Simulation summary

We ran optB88-vdW//rev-vdW-DF2 on cyclo[C(CCH)CHCHCHCH]_ads → cyclo[C(CCH)CCHCHCH]_ads + H_ads at the Al/Ir-terminated IrAl(110) surface (remark: the same calculation in rev-vdW-DF2 missed its lab check) and found that its activation barrier from the adsorbed reactant is 0.62 eV.
When the reaction triazole → C2H3N3* (with its ring open; triazole = 1,2,4-triazole) on TiN (100), bare (1.16 nm² supercell, gas pressure 10 Pa) is calculated with transition-state theory on optB88-vdW//r2SCAN+rVV10 (remark: r2SCAN+rVV10 missed its lab check on sticking probabilities; with estimated vibrations), the log10 of the rate constant of the reaction from the adsorbed state in s⁻¹ (250 °C) is 2.6.